Calculated properties

scandium(III) selenide (space group No. 164), 2D sheet, 2-layer-thick film / rev-vdW-DF2 / VBM depth below vacuum 6.38 eV
CuC3NH4I, neutral vacant nitrogen site in a sheet, supercell size: 40 atoms / HLE17 (remark: doubtful) / VBM depth below vacuum 6.02 eV
Cd5Se4Te(100) surface (space group No. 82), 9.7 Å thick film / GAM / VBM depth below vacuum 5.31 eV
FrRuF6 (space group R-3m), (11-20) surface, 12.2 Å film / DFT-PBEsol / VBM depth below vacuum 7.43 eV
Tl2PdClBr3 (space group Amm2), (010) surface, 10.1 Å film / DFT-HSE06 / VBM depth below vacuum 5.96 eV
sodium lithium iodide (Na4LiI5) (space group No. 71), (100) facet, 6.7 Å thick film / DFT-r2SCAN / VBM depth below vacuum 5.69 eV
AlAs2B2P(100) surface (space group No. 44), 7.0 Å thick film / SCAN / VBM depth below vacuum 5.66 eV
BiAlO3 (space group Pcca), (001) surface, 14.7 Å film / HISS+SOC / VBM depth below vacuum 6.73 eV